{"formula": "CoAl5", "sg": "Pmmm", "xc": "PBEsol", "θD^el [K]": 477.3}
{"formula": "SnPbSi2O8", "sg": "P2/m", "xc": "PBEsol", "θD^el [K]": 598.8}
{"formula": "KMg4P3", "sg": "R-3m", "xc": "PBEsol", "θD^el [K]": 431.8}
{"formula": "TaIr", "sg": "P4/mmm", "xc": "PBEsol", "θD^el [K]": 330.2}